DFT results

| formula | space group | theory | result | observed |
|---|---|---|---|---|
| hcp Y | P6_3/mmc | r2SCAN | density 4.418 g/cm³; mean distance to the nearest neighbour 3.552 Å; lattice constant a 3.683 Å; lattice constant c 5.690 Å; mean distance from the Y site to its 4 nearest neighbours 3.552 Å | density 4.47 g/cm³ (hcp, 293 K), a = 3.64, c = 5.76 Å (A3) |
| HgCoTi4 | P4/mmm | PBEsol | density 7.944 g/cm³; mean distance to the nearest neighbour 2.698 Å; lattice constant a 2.957 Å; lattice constant c 10.78 Å; mean distance from the Hg site to its 12 nearest neighbours 2.952 Å | - |